Computed values

At the ωB97M(2) with measured sublimation enthalpies level, the overall reaction Mo(C$_{6}$H$_{6}$)$_{2}$(g) + 10 O$_{3}$(g) → Mo(s) + 12 CO$_{2}$(g) + 6 H$_{2}$O(g) (remark: the same calculation in ωB97M-V missed its lab check) shows a heat of reaction at 298 K (ΔH) of -84.38 eV.
According to RPBE ΔSCF on r2SCAN+rVV10 geometries, an O atom (in C4CrO4; bonded to C, and to Rh of the surface; one of 2 alike) of reacted Cr(CO)6 (split into C4CrO4 (on Rh) and 2 × CO (on Rh)) on bare Rh(111) (coverage 1.01 per nm²) (remark: its lab check passed, but had no case like this; other products may be lower) has an O 1s core-level binding energy relative to E$_{F}$ (calibrated against one experimental peak) of 531.00 eV.
At the rev-vdW-DF2//r2SCAN+rVV10 level, the reaction O-AlCl2* + H2O → O-AlCl(OH)* + HCl (co-reactant's ligand exchange; following O-H* + AlCl3 → O-AlCl2* + HCl; the grafted Al is bonded to one O and one OH of the surface) on amorphous HfO2 with 6.7 OH per nm² (1.19 nm² cell) (remark: r2SCAN+rVV10 missed its lab check on barriers; a lower path may exist; one patch of a glass that a learned potential made; the barrier may be largely the molecule's release from another site) shows an intrinsic activation energy (adsorbed state to transition state) of 1.07 eV, an energy of the transition state with respect to the infinitely separated reactants of 0.21 eV, a back-reaction barrier from the surface-bound products of 0.23 eV and an overall energy barrier including desorption (largest rise from any state to a subsequent one) of 1.23 eV.
According to optB88-vdW//rev-vdW-DF2, the reaction Si2H6* → SiH3SiH2* + H* on Si-terminated IrSi(011) (axes b < a < c) precovered with 4.4 PF3 per nm² (1.57 nm² cell) (remark: the same calculation in rev-vdW-DF2 missed its lab check on clean surfaces' barriers; the saddle has no imaginary mode on a rigid slab; it binds differently on the clean surface) has a ΔΔE_TS (covered − clean, each vs. gas phase) of -0.06 eV.